Q: What does r2SCAN-D4/SMD//B3LYP-D4 with 12 explicit outer waters give for the reaction of [SbF(OH)<sub>5</sub>]⁻ with HF in water to give [SbF<sub>2</sub>(OH)<sub>4</sub>]⁻ and H<sub>2</sub>O (remark: not checked against measurements, and ωB97M-V/SMD's mean absolute error on binding constants is 1.8 log units)?
A: The common logarithm of the reaction equilibrium constant at 25 °C is 3.9.

Q: What does ωB97M-V/SMD//B3LYP-D4 with no outer waters give for the ligand-exchange equilibrium [Ti(OH)<sub>4</sub>(H<sub>2</sub>O)<sub>2</sub>] + C<sub>8</sub>H<sub>6</sub>O<sub>4</sub> ⇌ [Ti(C<sub>8</sub>H<sub>5</sub>O<sub>4</sub>)(OH)<sub>3</sub>(H<sub>2</sub>O)<sub>2</sub>] + H<sub>2</sub>O in water (ligand, in any protonation state: phthalate) (remark: not checked against measurements, and ωB97M-V/SMD's mean absolute error on binding constants is 8.1 log units)?
A: The common logarithm of the reaction equilibrium constant at 25 °C is 5.8 and the standard reaction free energy ΔG° at 25 °C is -32.9 kJ mol⁻¹.

Q: What does r2SCAN-D4/SMD//B3LYP-D4 with 12 explicit outer waters give for the reaction of [AsO<sub>2</sub>(HO<sub>2</sub>)(OH)]⁻ with H<sub>2</sub>O<sub>2</sub> in water to give [AsO<sub>2</sub>(HO<sub>2</sub>)<sub>2</sub>]⁻ and H<sub>2</sub>O (ligand, in any protonation state: peroxide) (remark: not checked against measurements, and ωB97M-V/SMD's mean absolute error on binding constants is 1.8 log units)?
A: The common logarithm of the reaction equilibrium constant at 25 °C is -2.5.

Task: estimate the LC-ωPBE-D3(BJ)/SMD//B3LYP-D4 with no outer waters result for the binding of HF to [SbF(OH)<sub>2</sub>(H<sub>2</sub>O)] in water to give [SbF<sub>2</sub>(OH)(H<sub>2</sub>O)<sub>2</sub>] (remark: not checked against measurements, and ωB97M-V/SMD's mean absolute error on binding constants is 8.1 log units).
Answer: common logarithm of the reaction equilibrium constant at 25 °C 4.0

Q: What does ωB97M-V/SMD//B3LYP-D4 with no outer waters give for the ligand-exchange equilibrium [Ge(C<sub>3</sub>H<sub>3</sub>O<sub>4</sub>)(OH)<sub>3</sub>] + C<sub>3</sub>H<sub>4</sub>O<sub>4</sub> ⇌ [Ge(C<sub>3</sub>H<sub>2</sub>O<sub>4</sub>)<sub>2</sub>(H<sub>2</sub>O)<sub>2</sub>] + H<sub>2</sub>O in water (ligand, in any protonation state: malonate) (remark: not checked against measurements, and ωB97M-V/SMD's mean absolute error on binding constants is 8.1 log units)?
A: The common logarithm of the reaction equilibrium constant at 25 °C is -2.7 and the standard reaction free energy ΔG° at 25 °C is 15.7 kJ mol⁻¹.

Q: What does DLPNO-CCSD(T)/CBS//B3LYP-D4 plus ωB97M-V/SMD solvation with no outer waters give for the binding of HF to [SiF<sub>2</sub>(OH)<sub>2</sub>] in water to give [SiF<sub>3</sub>(OH)(H<sub>2</sub>O)] (remark: not checked against measurements, and ωB97M-V/SMD's mean absolute error on binding constants is 8.1 log units)?
A: The common logarithm of the reaction equilibrium constant at 25 °C is 0.7.

Q: What does ωB97M-V/SMD//B3LYP-D4 with 12 explicit outer waters plus a DLPNO-CCSD(T) correction found without them give for the ligand exchange reaction [PtCl(OH)5]²⁻ + Cl⁻ + H⁺ → [PtCl2(OH)4]²⁻ + H2O in water (remark: not checked against measurements, and ωB97M-V/SMD's mean absolute error on binding constants is 1.8 log units)?
A: The common logarithm of the reaction equilibrium constant at 25 °C is 7.3.

Task: estimate the ωB97M-V/SMD//B3LYP-D4 with 12 explicit outer waters plus a DLPNO-CCSD(T) correction found without them result for the uptake of one C<sub>2</sub>H<sub>2</sub>O<sub>4</sub> molecule by [WO<sub>2</sub>(OH)<sub>2</sub>(H<sub>2</sub>O)<sub>2</sub>](aq) to produce [WO(C<sub>2</sub>O<sub>4</sub>)(OH)<sub>2</sub>(H<sub>2</sub>O)](aq) with loss of 2 H<sub>2</sub>O (ligand, in any protonation state: oxalate) (remark: not checked against measurements, and ωB97M-V/SMD's mean absolute error on binding constants is 1.8 log units; a species often fell apart among outer waters).
Answer: common logarithm of the reaction equilibrium constant at 25 °C 2.2

Task: estimate the r2SCAN-D4/SMD//B3LYP-D4 with 12 explicit outer waters result for the ligand-exchange equilibrium [MoO<sub>2</sub>(OH)<sub>2</sub>(H<sub>2</sub>O)] + C<sub>2</sub>H<sub>5</sub>NO<sub>2</sub> ⇌ [MoO<sub>2</sub>(C<sub>2</sub>H<sub>4</sub>NO<sub>2</sub>)(OH)(H<sub>2</sub>O)] + H<sub>2</sub>O in water (ligand, in any protonation state: glycinate) (remark: not checked against measurements, and ωB97M-V/SMD's mean absolute error on binding constants is 1.8 log units).
Answer: common logarithm of the reaction equilibrium constant at 25 °C -0.4

Q: What does ωB97M-V/SMD//B3LYP-D4 with 12 explicit outer waters give for the reaction of [TiF<sub>5</sub>(OH)]²⁻ with HF in water to give [TiF<sub>6</sub>]²⁻ and H<sub>2</sub>O (remark: not checked against measurements, and ωB97M-V/SMD's mean absolute error on binding constants is 1.8 log units)?
A: The common logarithm of the reaction equilibrium constant at 25 °C is 6.2 and the standard reaction free energy ΔG° at 25 °C is -35.4 kJ mol⁻¹.

Task: estimate the PBE0-D3(BJ)/SMD//B3LYP-D4 with no outer waters result for VO(O<sub>2</sub>)(H<sub>2</sub>O)<sub>4</sub>+ + H<sub>2</sub>O<sub>2</sub> = VO(H<sub>2</sub>O<sub>2</sub>)(O<sub>2</sub>)(H<sub>2</sub>O)<sub>3</sub>+ + H<sub>2</sub>O (aqueous) (ligand, in any protonation state: peroxide) (remark: not checked against measurements, and ωB97M-V/SMD's mean absolute error on binding constants is 8.1 log units).
Answer: common logarithm of the reaction equilibrium constant at 25 °C -4.6

Q: What does ωB97M-V/SMD//B3LYP-D4 with 12 explicit outer waters plus a DLPNO-CCSD(T) correction found without them give for the reaction of [Ti(OH)<sub>4</sub>(H<sub>2</sub>O)<sub>2</sub>] with HSO<sub>4</sub>⁻ and H⁺ in water to give [TiO(SO<sub>4</sub>)(H<sub>2</sub>O)<sub>4</sub>] and H<sub>2</sub>O (ligand, in any protonation state: sulfate) (remark: not checked against measurements, and ωB97M-V/SMD's mean absolute error on binding constants is 1.8 log units)?
A: The common logarithm of the reaction equilibrium constant at 25 °C is 18.3.

Q: What does PBE0-D3(BJ)/SMD//B3LYP-D4 with 12 explicit outer waters give for the aqueous equilibrium [B(OH)4]⁻ + H3PO4 ⇌ [B(HPO4)(OH)2]⁻ + 2 H2O (ligand, in any protonation state: phosphate) (remark: not checked against measurements, and ωB97M-V/SMD's mean absolute error on binding constants is 1.8 log units)?
A: The common logarithm of the reaction equilibrium constant at 25 °C is 5.6.

Task: estimate the ωB97M-V/SMD//B3LYP-D4 with 12 explicit outer waters plus a DLPNO-CCSD(T) correction found without them result for the aqueous equilibrium [GeF3(OH)2]⁻ + HF ⇌ [GeF4(OH)(H2O)]⁻ (remark: not checked against measurements, and ωB97M-V/SMD's mean absolute error on binding constants is 1.8 log units).
Answer: common logarithm of the reaction equilibrium constant at 25 °C 2.9

Task: estimate the ωB97M-V/SMD//B3LYP-D4 with 12 explicit outer waters result for [MoO<sub>4</sub>]2- + C<sub>3</sub>H<sub>4</sub>O<sub>4</sub> = [MoO<sub>3</sub>(C<sub>3</sub>H<sub>2</sub>O<sub>4</sub>)(H<sub>2</sub>O)]2- (aqueous) (ligand, in any protonation state: malonate) (remark: not checked against measurements, and ωB97M-V/SMD's mean absolute error on binding constants is 1.8 log units).
Answer: common logarithm of the reaction equilibrium constant at 25 °C 6.0 and standard reaction free energy ΔG° at 25 °C -34.4 kJ mol⁻¹

Q: What does ωB97M-V/SMD//B3LYP-D4 with no outer waters give for the formation of [TiO(C<sub>2</sub>H<sub>4</sub>O<sub>2</sub>)(H<sub>2</sub>O)<sub>4</sub>]²⁺ from [TiO(H<sub>2</sub>O)<sub>5</sub>]²⁺ and C<sub>2</sub>H<sub>4</sub>O<sub>2</sub> in aqueous solution with release of H<sub>2</sub>O (ligand, in any protonation state: acetate) (remark: not checked against measurements, and ωB97M-V/SMD's mean absolute error on binding constants is 8.1 log units)?
A: The common logarithm of the reaction equilibrium constant at 25 °C is -2.8 and the standard reaction free energy ΔG° at 25 °C is 15.9 kJ mol⁻¹.